Simulation summary

Within r2SCAN+U, monoclinic barium tungsten fluoride BaWF5 (space group C2/c, monoclinic) is found to have a C46 of -5.8 GPa.
Within r2SCAN+U, Sm4Mo4O11 (space group Pbam) (remark: 4f levels left out) is found to have an E_hull of 154 meV per atom, a mass density of 7.55 g/cm^3 and a net magnetisation without the 4f contribution of 0.00 μB per formula unit.
Within r2SCAN+rVV10, Cs4CdCl6 (space group R-3c) is found to have a n(Cs 5p) per atom summed over filled states of 6.0, an occupied Cs 5p band centre relative to the VBM of -5.92 eV, a n(Cd 4d) per atom summed over filled states of 10, an occupied Cd 4d band centre relative to the VBM of -6.15 eV, a n(Cl 3p) per atom summed over filled states of 5.8 and an occupied Cl 3p band centre relative to the VBM of -0.70 eV.
Within r2SCAN+rVV10, monoclinic rubidium selenide RbSe6 (space group C2/c, monoclinic) is found to have a g(EF) of 0.12 per eV per atom.
Within r²SCAN, MgHfZrIn (space group P4/nmm) is found to have a real dielectric function ε1(633 nm) of -3.0 and an imaginary part of the dielectric function at 633 nm of 27.
Within r²SCAN, cubic potassium manganese neptunium oxide K4MnNp3O12 (space group Im-3m, cubic) is found to have a cell volume per atom of 14.9 A^3/atom.
tetragonal intermetallic Mn3Al5 (space group I4/mmm, tetragonal) was studied in r²SCAN (remark: metallic, and in good metals electrons carry most of the heat), where its carrier thermal conductivity LσT at 300 K calculated with PBEsol equals 33 W/(m·K), its ratio of bulk modulus to shear modulus equals 1.14, its longitudinal sound velocity vL equals 6.95 km s⁻¹, its transverse sound velocity equals 4.41 km s⁻¹, its mean sound velocity vm equals 4.85 km s⁻¹, its T_Debye equals 598 K and its minimum lattice thermal conductivity κ_min equals 1.5 W/(m·K).
monoclinic Ta6S was studied in r²SCAN, where its sulfur electric field gradient (Vzz) equals 1.32 ×10²¹ V/m², its quadrupole asymmetry parameter for sulfur equals 0.68, its absolute value of eQV_zz/h at the sulfur nucleus equals 2.22 MHz and its highest NQR transition frequency for S equals 1.19 MHz.